According to RPBE//r2SCAN+rVV10, the reaction Hf(CO)2* + 4 F* → Hf vacancy + HfF4(CO)2(g) at a top Hf atom (originally bonded to already come out onto the surface, 6.3 Å from its site, and has 6 F) on fluorinated monoclinic HfO2(-111), with 18.3 F per nm² (in a rebuilt form of the surface, 1.31 nm² cell) (remark: not checked against measurements; the surface has many rebuilt forms, and lower ones may exist; the surface is metastable, as it has a lower form) has an E_des(etch product) of 0.19 eV.
At the r2SCAN+rVV10 level, the reaction AlBr* + 2 F* → Al vacancy + AlF2Br(g) at a top Al atom (originally bonded to 5 F) on amorphous AlF3 (surface unit cell of 1.39 nm²) (remark: not checked against measurements; one site of one small amorphous model) shows an E_des(etch product) of 4.24 eV.
At the RPBE//r2SCAN+rVV10 level, the reaction Al(Me2amd)3* → Al vacancy + Al(Me2amd)3(g) (Me2amd = N,N'-dimethylacetamidinate) at a top Al atom (originally bonded to 3 O and 3 F) on fluorinated α-Al2O3(0001) with 15.3 F/nm² (surface unit cell of 1.37 nm²) (remark: not checked against measurements; a state may be metastable) shows an E_des(etch product) of -0.58 eV.
At the RPBE//r2SCAN+rVV10 level, the reaction CoCl2(NH3)* → CoCl2(NH3)(g) at the added Co atom (originally bonded to 3 Co) on Co(0001) + adatom (surface unit cell of 1.31 nm²) (remark: not checked against measurements; a state may be metastable) shows an E_des(etch product) of 1.43 eV.
At the r2SCAN+rVV10 level, the reaction Sc* + 3 F* → Sc vacancy + ScF3(g) at a top Sc atom (originally bonded to 5 F) on ScF3(100) at its fivefold site (surface unit cell of 1.62 nm²) (remark: not checked against measurements; the vacancy's form may be peculiar to r2SCAN+rVV10) shows an E_des(etch product) of 5.42 eV.
At the r2SCAN+rVV10 level, the reaction Sn(hfac)4* → Sn vacancy + Sn(hfac)4(g) at a top Sn atom (originally bonded to 6 F) on SnF4(001) slab (surface unit cell of 1.65 nm²) (remark: not checked against measurements; a state may be metastable) shows an E_des(etch product) of 1.68 eV.
According to HSE06-D3(BJ)//r2SCAN+rVV10, the reaction In(NH3)2* + 3 F* → In vacancy + InF3(NH3)2(g) at a top In atom (originally bonded to 3 O and 3 F) on In2O3(111) (bixbyite, Ia-3, fluorinated surface, 3.4 F/nm²) (surface unit cell of 1.78 nm²) (remark: not checked against measurements; a state may be metastable) has an E_des(etch product) of 3.41 eV.
At the rev-vdW-DF2//r2SCAN+rVV10 level, the reaction Zn(CH3COO)2* + 2 H* (on O) → Zn vacancy holding 2 H + Zn(CH3COO)2(g) at a top Zn atom (originally bonded to 3 O) on adsorbate-free wurtzite ZnO(10-10) (surface unit cell of 1.34 nm²) (remark: not checked against measurements; a state may be metastable) shows an E_des(etch product) of 3.13 eV.
At the ωB97M-V//r2SCAN+rVV10 level, the reaction Ti(CH3COO)4* + 4 H* (on O) → Ti vacancy holding 4 H + Ti(CH3COO)4(g) at a top Ti atom (originally bonded to 5 O) on pristine rutile TiO2(110) (surface unit cell of 1.15 nm²) (remark: not checked against measurements; a state may be metastable; crowded by its periodic images; sensitive to the slab's thickness) shows an E_des(etch product) of 3.49 eV.
According to HSE06-D3(BJ)//r2SCAN+rVV10, the reaction Ni(en)* + 2 Cl* → Ni vacancy + NiCl2(en)(g) (en = ethylenediamine) at a top Ni atom (originally bonded to 5 Cl) on NiCl2(10-14) (1.44 nm² cell) (remark: not checked against measurements) has an E_des(etch product) of 3.06 eV.
According to ωB97M-V//r2SCAN+rVV10, the reaction Hf(hfac)* + 3 F* → Hf vacancy + HfF3(hfac)(g) at a top Hf atom (originally bonded to 6 F) on amorphous HfF4 (surface unit cell of 1.39 nm²) (remark: not checked against measurements; one site of one small amorphous model) has an E_des(etch product) of 3.56 eV.
At the r2SCAN+rVV10 level, the reaction Zn(HCOO)2* → Zn vacancy + Zn(HCOO)2(g) at a top Zn atom (originally bonded to 4 Cl) on (100)-oriented δ-ZnCl2 surface (surface unit cell of 1.82 nm²) (remark: not checked against measurements) shows an E_des(etch product) of 2.98 eV.
According to r2SCAN+rVV10, the reaction Cu(HCOO)2* → Cu vacancy + Cu(HCOO)2(g) at a top Cu atom (originally bonded to 4 Cl) on CuCl2(001) slab (surface unit cell of 1.67 nm²) (remark: not checked against measurements; a lower magnetic state may exist; a state may be metastable) has an E_des(etch product) of 2.63 eV.
At the rev-vdW-DF2//r2SCAN+rVV10 level, the reaction HfCl* + 3 F* → Hf vacancy + HfF3Cl(g) at a top Hf atom (originally bonded to already come out onto the surface, 6.3 Å from its site, and has 6 F) on fluorine-terminated m-HfO2(-111) with a F surface density of 18.3 nm⁻² (with surface reconstruction, 1.31 nm² surface cell) (remark: not checked against measurements; the surface has many rebuilt forms, and lower ones may exist; the surface is metastable, as it has a lower form) shows an E_des(etch product) of 2.21 eV.
According to ωB97M-V//r2SCAN+rVV10, the reaction Zr(Me2amd)* + 3 F* → Zr vacancy + ZrF3(Me2amd)(g) (Me2amd = N,N'-dimethylacetamidinate) at a top Zr atom (originally bonded to already come out onto the surface, 6.4 Å from its site, and has 6 F) on fluorine-terminated m-ZrO2(-111) with a F surface density of 18.0 nm⁻² (with surface reconstruction, 1.33 nm² surface cell) (remark: not checked against measurements; includes a rearrangement of the surface; the surface has many rebuilt forms, and lower ones may exist; the surface is metastable, as it has a lower form) has an E_des(etch product) of 3.10 eV.
According to ωB97M-V//r2SCAN+rVV10, the reaction MgCl* + F* → Mg vacancy + MgFCl(g) at a top Mg atom (originally bonded to 5 F) on MgF2(110) slab (surface unit cell of 1.58 nm²) (remark: not checked against measurements; a state may be metastable) has an E_des(etch product) of 4.92 eV.